compound; space group; system; functional; result
Ga4Al3N4As3; R3m, #160; -; DFT-PBEsol; mean density of states in a window of roughly ±0.4 eV centred on EF 0.146 states/eV per atom
Cs2ScI5; P4/mmm, #123; -; DFT (r2SCAN); computed Eg 2.21 eV
Hf2Ti2SnS10; C2/m, #12; (100)-plane biaxial strain: +2.4%; r²SCAN+D3(BJ); "a-axis length 21.56 Å; b-axis length 3.632 Å; lattice parameter c 8.674 Å; mass density 4.503 g/cm3; average distance from each atom to its closest neighbor 2.468 Å; shortest Ti nearest-neighbour distance 2.387 Å"
TaNiB; Cmcm, #63; -; hybrid DFT (HSE06); volume per atom 10.9 Å^3/atom
α-USrO4; -; -; DFT (LDA); hole eff. mass (directional harmonic avg.) 1.479 mₑ
CaGeSe2O8; R-3m; on the lattice of CaGeS2O8; EV93; electron band mass 0.49 mₑ
In4NPAs2; P-4m2, #115; -; DFT (LDA); volume per atom 23.0 Å^3/atom
PbBi2S4; R-3m, #166; -; r²SCAN+rVV10; "single-crystal elastic constant C13 22.95 GPa; single-crystal elastic constant C33 42.39 GPa; single-crystal elastic constant C44 21.84 GPa; VRH Poisson's ratio 0.251"